First-principles data

When F6LiOs (#148) is calculated with PBEsol, the maximum atom-resolved spin moment is 1.585 Bohr magnetons. We ran PBEsol on ordered Cs0.5Rb0.5LiZnO2 (#21) (under uniaxial strain of +2% in the [001] direction) (remark: without LO-TO splitting) and found that its ω_max(Γ) is 542 cm-1. When CoIrMoW (#47) ((001) biaxial strain, ε = +1.2%) is calculated with HISS, the frequency of the lowest Γ-point optical mode (negative values denote imaginary frequencies) is 121.6 cm-1. When In6PAs3Sb2 (P-4m2) is calculated with HSE06, the computed VBM–CBM gap is 0.2 eV.